Calculated properties

BaTiO₃ (perovskite, 8 f.u. cell, 2 Sr in place of Ba, 2 Zr in place of Ti), Cm (No. 8), single SQS cell at zero stress, a ≤ b ≤ c in the pseudocubic setting; PBEsol (remark: not checked against measurements); a 4.001 Å; cell parameter along the b axis 4.001 Å; unit-cell edge length c 4.087 Å; V/Z 65.43 Å^3; mean bridging-anion bond angle between neighbouring octahedra 172.5 deg; largest cell-angle deviation Δθ_max from 90° 0.2 deg
magnesium-doped zinc blende ZnS, 16.7 at.% on the cation sublattice, fully relaxed, single Zn₄₀Mg₈S₄₈ SQS; PBEsol (remark: not checked against measurements); lattice constant a 5.405 Å
rock salt ZnO with Na on 8.33% of the cation sites and Sc on 8.33% of the cation sites, stress-free, one quasi-random Zn40Na4Sc4O48 cell; PBEsol (remark: not checked against measurements); lattice constant a 4.301 Å
GaN, layered hexagonal, buckling suppressed by constraint, cation-site dopants Ca (8.33%) and Hf (8.33%), epitaxially strained to the (0001) plane of the wurtzite phase at +2% biaxial strain, single Ga₄₀Ca₄Hf₄N₄₈ SQS; LDA (remark: not checked against measurements); lattice constant a 3.300 Å; cell parameter c 4.771 Å
vacancy-compensated Be-doped Pca2₁ HfO₂, Be on 3.12% of cation sites and vacancies on 1.56% of O sites, (111) film, εxx = εyy = -2%, single SQS cell (Hf₃₁BeO₆₃); LDA (remark: not checked against measurements); lattice constant a 5.142 Å; unit-cell edge b 4.953 Å; cell parameter c 4.944 Å
selenium-substituted Zn₀.₆₇Mg₀.₃₃O in the wurtzite structure at an anion-site concentration of 4.17%, fully relaxed, single Zn₃₂Mg₁₆O₄₆Se₂ SQS; PBEsol (remark: not checked against measurements); lattice constant a 3.275 Å; cell parameter c 5.223 Å
zinc blende AlN with In on 8.33% of the cation sites and La on 8.33% of the cation sites, stress-free, one quasi-random Al40In4La4N48 cell; LDA (remark: not checked against measurements); lattice constant a 4.483 Å
AlN, layered hexagonal, buckling suppressed by constraint, cation-site dopants Ca (16.7%) and Si (16.7%), epitaxially strained to the (0001) plane of the wurtzite phase at +2% biaxial strain, single Al₃₂Ca₈Si₈N₄₈ SQS; PBEsol (remark: not checked against measurements); lattice constant a 3.251 Å; cell parameter c 4.468 Å
rock salt AlN with Li on 12.5% of the cation sites and P on 12.5% of the cation sites, stress-free, one quasi-random Al36Li6P6N48 cell; PBEsol (remark: not checked against measurements); lattice constant a 4.030 Å
layered hexagonal (held flat) AlN with Zn on 8.33% of the cation sites and Hf on 8.33% of the cation sites, clamped to the wurtzite phase's (0001) plane at +2% biaxial strain, one quasi-random Al40Zn4Hf4N48 cell; PBEsol (remark: not checked against measurements); lattice constant a 3.232 Å; cell parameter c 4.414 Å
GaN, layered hexagonal, buckling suppressed by constraint, cation-site dopants Mg (12.5%) and W (4.17%), fully relaxed, single Ga₄₀Mg₆W₂N₄₈ SQS; LDA (remark: not checked against measurements); lattice constant a 3.319 Å; cell parameter c 4.609 Å
layered hexagonal (held flat) AlN with Mg on 25% of the cation sites and Hf on 25% of the cation sites, with the dopants filling whole columns along c, stress-free, Al24Mg12Hf12N48 cell; r²SCAN (remark: not checked against measurements); lattice constant a 3.456 Å; cell parameter c 4.413 Å
Li-Ta codoped zincblende AlN with 12.5% and 12.5% of the cations replaced, respectively, fully relaxed, single Al₃₆Li₆Ta₆N₄₈ SQS; LDA (remark: not checked against measurements); lattice constant a 4.414 Å
BaZrO₃ (perovskite, 8 f.u. cell, 1 Ta in place of Zr, 1 N in place of O), lowest-energy configuration found, zero stress, space group P4, pseudocubic axes with a ≤ b ≤ c; LDA (remark: not checked against measurements); a 4.123 Å; cell parameter along the b axis 4.123 Å; unit-cell edge length c 4.164 Å; V/Z 70.79 Å^3; mean bridging-anion bond angle between neighbouring octahedra 172.5 deg
NaCl-type AlN with 25% Be and 25% Sn substitution on the cation sublattice, fully relaxed, single Al₂₄Be₁₂Sn₁₂N₄₈ SQS; PBEsol (remark: not checked against measurements); lattice constant a 4.219 Å
zinc- and germanium-codoped wurtzite GaN, with 25% and 25% of cation sites occupied, respectively, fully relaxed, single Ga₂₄Zn₁₂Ge₁₂N₄₈ SQS; PBEsol (remark: not checked against measurements); lattice constant a 3.187 Å; cell parameter c 5.196 Å
(111)-oriented BaTiO₃/CaTiO₃ perovskite superlattice, period of 1 and 1 cation planes, no applied stress, R3, pseudocubic lattice vectors with a ≤ b ≤ c; LDA (remark: not checked against measurements); a 3.881 Å; cell parameter along the b axis 3.881 Å; unit-cell edge length c 3.881 Å; V/Z 58.46 Å^3; mean bridging-anion bond angle between neighbouring octahedra 164.4 deg; largest cell-angle deviation Δθ_max from 90° 0.3 deg
HfO₂ (polar orthorhombic, No. 29) doped with Ca and Ta on 6.25% and 12.5% of the cation sites respectively, fully relaxed, single Hf₂₆Ta₄Ca₂O₆₄ SQS; r²SCAN (remark: not checked against measurements); lattice constant a 5.255 Å; unit-cell edge b 5.028 Å; cell parameter c 5.070 Å
wurtzite ZnO containing 33.3 at.% manganese relative to total cations, fully relaxed, single Zn₃₂Mn₁₆O₄₈ SQS; r²SCAN (remark: not checked against measurements; an electronic state is unsure); lattice constant a 3.284 Å; cell parameter c 5.270 Å
cubic rocksalt (B1) ZnS with 41.7% magnesium substitution on the cation sublattice, fully relaxed, single Zn₂₈Mg₂₀S₄₈ SQS; LDA (remark: not checked against measurements); lattice constant a 5.038 Å
ZrO₂ (polar orthorhombic, No. 29) doped with La and V on 9.38% and 9.38% of the cation sites respectively, fully relaxed, single Zr₂₆La₃V₃O₆₄ SQS; PBEsol (remark: not checked against measurements; the polar phase is strongly distorted); lattice constant a 5.365 Å; unit-cell edge b 5.074 Å; cell parameter c 5.120 Å
calcium- and silicon-codoped wurtzite GaN, with 8.33% and 8.33% of cation sites occupied, respectively, (0001) film, εxx = εyy = 0%, single SQS cell (Ga₄₀Ca₄Si₄N₄₈); r²SCAN (remark: not checked against measurements); lattice constant a 3.208 Å; cell parameter c 5.221 Å
calcium- and germanium-codoped wurtzite GaN, with 4.17% and 4.17% of cation sites occupied, respectively, fully relaxed, single Ga₄₄Ca₂Ge₂N₄₈ SQS; r2SCAN+rVV10 (remark: not checked against measurements); lattice constant a 3.198 Å; cell parameter c 5.199 Å
wurtzite AlN with Sr on 12.5% of the cation sites and Hf on 12.5% of the cation sites, stress-free, one quasi-random Al36Sr6Hf6N48 cell; LDA (remark: not checked against measurements); lattice constant a 3.250 Å; cell parameter c 5.115 Å